As (#136)
functional: rev-vdW-DF2
density: 5.981 g/cm³
experimental value: As (grey, rhombohedral, R-3m): density = 5700 kg/m³

Ag4SnTe4 (#121)
functional: r2SCAN
density: 6.450 g/cm³
mean distance to the nearest neighbour: 2.814 Å
lattice constant a: 6.375 Å
lattice constant c: 13.44 Å
mean distance from the Sn site to its 4 nearest neighbours: 2.972 Å

Bi5SiS4 (I4/m)
functional: PBEsol
density: 7.940 g/cm³
mean distance to the nearest neighbour: 2.807 Å
lattice constant a: 9.307 Å
lattice constant c: 5.801 Å
mean distance from the Bi site to its 6 nearest neighbours: 2.932 Å

Cd2Nb2O7 (#12)
functional: HSE06
density: 5.080 g/cm³
mean distance to the nearest neighbour: 1.919 Å
lattice constant a: 6.760 Å
lattice constant b: 9.459 Å
lattice constant c: 5.447 Å
β of the conventional cell: 101.2 °
experimental value: Cd2Nb2O7 (cubic, Fd-3m): density = 6.28 g/cm³ (298 K)

Ga4N2PAs (P3m1)
functional: r2SCAN
density: 5.301 g/cm³
mean distance to the nearest neighbour: 2.082 Å
lattice constant a: 3.549 Å
lattice constant c: 11.85 Å

GaNbO4 (#65)
functional: HSE06
density: 5.788 g/cm³
mean distance to the nearest neighbour: 1.969 Å
lattice constant a: 6.456 Å
lattice constant b: 6.681 Å
lattice constant c: 3.015 Å
mean distance from the Nb site to its 6 nearest neighbours: 1.974 Å

RhPdP (#129)
functional: r2SCAN
density: 9.242 g/cm³
mean distance to the nearest neighbour: 2.283 Å
lattice constant a: 3.817 Å
lattice constant c: 5.927 Å
mean distance from the P site to its 5 nearest neighbours: 2.326 Å

ScC2 (#12)
functional: PBEsol
density: 3.517 g/cm³
mean distance to the nearest neighbour: 1.619 Å
lattice constant a: 4.759 Å
lattice constant b: 4.675 Å
lattice constant c: 5.916 Å
β of the conventional cell: 98.24 °

BiHBrI (P3m1)
functional: r2SCAN+D3(BJ)
density: 6.688 g/cm³
mean distance to the nearest neighbour: 2.715 Å
lattice constant a: 3.994 Å
lattice constant c: 29.96 Å
mean distance from the Bi site to its 3 nearest neighbours: 2.306 Å

CuGaSb (I4mm)
functional: r2SCAN+D3(BJ)
density: 7.589 g/cm³
mean distance to the nearest neighbour: 2.696 Å
lattice constant a: 3.026 Å
lattice constant c: 12.18 Å
mean distance from the Ga site to its 13 nearest neighbours: 3.048 Å

MgMn2Hg2Te5 (#8), spins antiparallel between neighbouring (010) planes
functional: r2SCAN
density: 5.812 g/cm³
mean distance to the nearest neighbour: 2.761 Å

B6AlPSb6 (#44)
functional: r2SCAN
density: 5.486 g/cm³
mean distance to the nearest neighbour: 2.217 Å
lattice constant a: 3.733 Å
lattice constant b: 26.00 Å
lattice constant c: 5.322 Å
mean distance from the B site to its 4 nearest neighbours: 2.264 Å